HSE06 on r²SCAN geometries predicts that a Zn atom (neighbours O at 1.99, 2.00 and 2.03 Å; H at 1.73 Å; nearest metal Zn at 2.73 Å; 1.73 Å from the defect) at an O vacancy holding one H (charge +1; as H on metal; the missing O was bonded to 1 In, 1 Ga and 1 Zn; nearest metals In at 2.1 Å, Zn at 2.4 Å, Ga at 3.3 Å, In at 3.5 Å and Zn at 3.7 Å) in amorphous InGaZnO4 of low density (5.24 g/cm³) (remark: such values missed their lab check; a learned potential made the glass; includes a lasting rearrangement of the glass) has a ⁶⁷Zn NQCC (C_Q) of 14.4 MHz and a η (EFG) of 0.89.